formula & symmetry & theory & remark & excess enthalpy over a mechanical mixture of Pm$\bar{3}$m Cu$_3$Sb and Pm$\bar{3}$m Cu$_3$Co [meV atom⁻¹] \\
\hline
Cu9Co2Sb & P-3m1 & TM & not the ground state; doubtful: it includes the strain energy of another functional's geometry & 20.42 \\
Cu$_9$CoSb$_2$ (copper cobalt antimonide) & No. 164 & TM & doubtful: it includes the strain energy of another functional's geometry & 56.24 \\